1. Si, interstitial Ir, charge 0, spin 1/2, about Cs symmetry: DD-PBE0 on HSE06 geometries N↑ − N↓ summed over all Ir atoms 0.14 electrons, N↑ − N↓ summed over all Si atoms 0.85 electrons
2. low quartz (SiO2), interstitial Ir, charge +1, spin 1, about C2 symmetry: PBEsol on HSE06 geometries N↑ − N↓ summed over all Ir atoms 1.61 electrons, N↑ − N↓ summed over all O atoms 0.38 electrons, N↑ − N↓ summed over all Si atoms 0.01 electrons